oxygen vacancy near the a-Al₂O₃/β-Ga₂O₃(2̄01) interface, interface 2, depth 4.4 Å into a-Al₂O₃, 3 aluminum neighbors
functional: HSE
remark: one site in one model; a nearby site is lower; a lower state of another sort isn't counted; a lower structure may be missing; this method missed its lab check
vertical level above valence band of β-Ga2O3 (charge +1 to +2): 2.41 eV
E_relax after vertical transition (+1 → +2): 1.64 eV
configuration coordinate displacement ΔQ for the +2/+1 transition: 2.6 amu^½ Å